Calculated properties

Q: What does r2SCAN+rVV10 give for the band of the Ge-Cl stretch of Cl bonded to Ge (2 modes per cell) at the reacting site after the step MoO2Cl* → MoO2* + Cl* (earlier: MoO2Cl2 dissociates at its bond to Cl) on pristine Ge(100) in the p(2×2) asymmetric-dimer structure (slab model with a cell area of 1.3 nm²) (remark: the product may have lower forms)?
A: The ω$_{harm}$ (lowest mode of the band) is 381 cm-1 and the harmonic wavenumber of the highest mode in the band is 395 cm-1.

Task: estimate the RPBE on r2SCAN geometries result for Mn on Si's site in Ni3Si [Pm-3m] (remark: not checked against measurements).
Answer: heat of solution of manganese (references: bulk Mn and bulk Si) 1.60 eV

Task: estimate the r2SCAN result for an In atom (bonded to 5 O; 3.69 Å from the defect) at an O vacancy holding one H (charge -1; as H on metal; the missing O was bonded to 2 In and 2 Zn; nearest metals Zn at 1.8 Å, In at 2.3 Å, In at 2.4 Å, Zn at 2.7 Å and Zn at 3.6 Å) in amorphous indium-zinc oxide (1:5 In:Zn) (remark: such values missed their lab check, which had only other elements; a learned potential made the glass; it may ionize in a larger cell; metals trap two of the electrons, and in HSE06 such forms are almost never as stable as charge +1).
Answer: ¹¹⁵In NQCC (C_Q) 343 MHz and EFG tensor asymmetry 0.64

Q: What does r2SCAN on r2SCAN+rVV10 geometries give for a Cl atom (bonded to Mo) of intact adsorbed MoO2Cl2 on bare wurtzite ZnO(10$\bar{1}$0) surface (surface coverage 0.75 nm⁻²) (remark: partly dissociated, with a bond stretched by over 18%; at best metastable, as a reacted form is lower)?
A: The net Bader charge of the chlorine atom in the ground state is -0.47 e.

Q: What does ωB97X-D3(BJ) give for the gas-phase Cp protonolysis CpRh(CH2=CHCH=CH2) + CH$_{3}$OH → Rh(CH$_{2}$CHCHCH$_{2}$)(CH$_{3}$O) + CpH?
A: The H-C bond length in the second product (bond formed by the reaction) is 1.11 Å and the H–C Mayer bond order in the second product (new bond) is 0.92.

Q: What does RPBE//r2SCAN+rVV10 give for the reaction HBr(g) → Br(surface) + 1/2 H2(g) on reconstructed clean C54-TiSi$_{2}$(001) after adsorption of 0.6 Br per nm² (in-plane supercell area: 1.57 nm2) (remark: not checked against measurements; a rebuilt layer, which a real surface needn't reach)?
A: The mean reaction energy between zero coverage and this coverage is -1.17 eV.

Q: What does RPBE on r2SCAN geometries give for a lattice As atom given an initial recoil energy in InGaAs$_{2}$ (CuAu-ordered zinc blende, PKA bonded to 2 Ga and 2 In, 144-atom supercell, 0 K, recoil along [1 -0.47 -0.69], 56° from the nearest bond direction, impact parameter 1.2 Å to the In atom 4.8 Å ahead, single trajectory at E$_{PKA}$ = 13.1 eV) (remark: not checked against measurements)?
A: The excess potential energy ΔE$_{pot}$ over the pristine lattice at the trajectory's highest-energy snapshot is 9.24 eV.

Task: estimate the HSE06-D3(BJ)//r2SCAN+rVV10 result for the etch step *GaF + *NH + HF(g) + HF(g) → *GaF-F + *NH-H + HF(g) (HF splitting its H-F bond over GaF and NH, with a second HF as the proton's relay) on (10$\bar{1}$0) face of GaN with one F adsorbed on each topmost Ga site and one H on each topmost N site (lateral cell size: 0.99 nm²) (remark: the saddle covers only a later part of the step).
Answer: calculated thin-slab band gap including surface states at the transition state 3.84 eV

Q: What does r2SCAN give for an H on metal at interstitial H (charge -1) in amorphous indium gallium zinc oxide with an atomic ratio of In:Ga:Zn = 4:1:1 (remark: such values missed their lab check, which had only other elements; a learned potential made the glass; some sites aren't minima in HSE06; some sites include a lasting rearrangement of the glass; most sites probably have a lower form)?
A: The unsigned quadrupolar coupling C_Q of the ²H nucleus, average of 28 sites is 0.056 MHz, the minimum magnitude of the ²H quadrupolar coupling constant C_Q over 28 sites is 0.028 MHz, the maximum magnitude of the ²H quadrupolar coupling constant C_Q over 28 sites is 0.079 MHz, the 1σ scatter of absolute ²H C_Q values over 28 sites is 0.015 MHz and the mean ²H abs(C_Q), 7 sites bonded to 2 In is 0.052 MHz.

Q: What does HSE06 give for C on B's site next to Si on B's site in h-BN [P63/mmc] (at the measured lattice, charge +1, spin 1/2, about C1 symmetry, nucleus: C with 3 N at 1.34 to 1.38 Å, part of the defect, 2.66 Å from the atom with the most spin)?
A: The isotropic HFCC for ¹³C is 2.44 MHz, the dipolar part of the ¹³C hyperfine interaction, (A∥ − A$_{iso}$)/2 is 3.65 MHz, the site spin magnetisation (Voronoi-cell integration) is 0.032 electrons, the PAW-sphere s spin population of the atom is 0.001 electrons and the integrated p spin density inside the atomic PAW sphere is 0.019 electrons.

Q: What does r2SCAN give for a N dopant on an O site paired with a Hf dopant on an Al site in corundum (Al$_{2}$O$_{3}$) (lowest-energy configuration for each charge state) (remark: not checked against measurements)?
A: The lowest eigenvalue of the elastic dipole tensor in charge state 0 (positive for lattice expansion) is 16.8 eV, the intermediate eigenvalue of the elastic dipole tensor in charge state 0 (positive for lattice expansion) is 20.2 eV and the elastic dipole tensor, max. principal value (q = 0, > 0 for expansion) is 21.9 eV.

Task: estimate the rev-vdW-DF2 result for the band of the Si-O stretch of OH bonded to Si (mixed with the motion of the slab's own bonds; the lower in wavenumber of 2 such; one mode per cell) at the reacting site after the step O-SiMe3* + ZrCl4 → O-ZrCl3* + SiMe3Cl (earlier: SiMe3(NMe2) binds at O-H and loses NMe2 as HNMe2) on low-cristobalite SiO$_{2}$(101) (single-silanol coverage: 4.9 nm⁻²) (slab model with a cell area of 1.6 nm²) (remark: not checked against measurements; the product may have lower forms).
Answer: IR band intensity per simulation cell (electric field along the surface normal) 38 km/mol

Q: What does harmonic transition-state theory on r2SCAN+rVV10//rev-vdW-DF2 give for bond scission in Ir(CH$_{2}$CHCH$_{2}$)$_{3}$* to give Ir(CH$_{2}$CHCH$_{2}$)$_{2}$* and CH$_{2}$CHCH$_{2}$* on Ir(211) with a pre-existing CO adlayer of density 7.7 nm⁻² (periodic surface cell of 1.82 square nanometres) (remark: the same calculation in rev-vdW-DF2 missed its lab check on clean surfaces' barriers; may be too fast, as any rise to the separated fragments isn't counted)?
A: The lg(k$_{fwd}$/s⁻¹) at 200 °C is 9.4, the lg(k$_{fwd}$/s⁻¹) at 300 °C is 10.0 and the lg(k$_{fwd}$/s⁻¹) at 400 °C is 10.3.

Q: What does TASK give for interstitial H near the interface of HfSiO4 on Si(001) (0.1 Å into the Si from interface 1, the upper (001) face of Si against HfSiO4, bonded to 1 O at charge +1, bonded to 1 Si at charge -1) (remark: one site in one model; one charge is only metastable; includes a wider rearrangement of the stack; its rebonding leaves an atom further out short of a bond; not converged with the cell's size; the same calculation in HSE06 missed its lab check)?
A: The E$_{t}$ − E$_{v}$ (+1/0), Si is 1.59 eV.

Q: What does r2SCAN give for a Ga atom (bonded to 4 O; 3.68 Å from the defect) at an O vacancy with one H 2.4 Å away (charge -1; as H on metal; the missing O was bonded to 2 In, 1 Ga and 1 Zn; the metals nearest to the vacant site are In at 1.7 Å, Ga at 1.9 Å, Zn at 2.3 Å, In at 2.6 Å and Zn at 3.4 Å) in amorphous indium gallium zinc oxide with an atomic ratio of In:Ga:Zn = 1:3:6 (remark: not checked against measurements; a learned potential made the glass; it may ionize in a larger cell; metals trap two of the electrons, and in HSE06 such forms are almost never as stable as charge +1; without the cell's charged background, about 0.2 eV higher per unit of positive charge; with the core hole its sign may differ)?
A: The initial-state ΔBE(Ga 1s) vs. the Ga mean in the defect-free film is -0.05 eV and the defect-induced initial-state shift in the Ga 1s binding energy of the same atom is -0.48 eV.

Q: What does r2SCAN+rVV10 give for the reaction O-H* + O-Zr(NMe2)3* → (O)2Zr(NMe2)2* + HNMe2 (later ligand exchange; following O-H* + Zr(NMe2)4 → O-Zr(NMe2)3* + HNMe2; the grafted Zr is bonded to two O of the surface) on hydroxylated HfO$_{2}$ (monoclinic) ($\bar{1}$11), 2.3 terminal + 2.3 bridging OH/nm^2 (1.31 nm² simulation cell)?
A: The d(H–N) at the TS (bond formed) is 1.44 Å, the TS bond length of the O–H bond that is cleaved is 1.15 Å, the TS bond length of the Zr–N bond that is cleaved is 2.32 Å and the lower limit of the transition-state imaginary frequency is 603 cm-1.